Computed values

adsorbed Mo monomer on fully F-capped Si(111) (one F per topmost Si); r2SCAN+rVV10 (remark: functionals disagree on its spin; an idealized termination); distance to the nearest Si atom (at the easiest hop's saddle): 2.25 Å; height above the clean surface's outermost atom (at the easiest hop's saddle): -0.98 Å; Bader charge (at the easiest hop's saddle): 0.31 e; magnitude of its Hirshfeld spin moment (at the easiest hop's saddle): 1.51 μB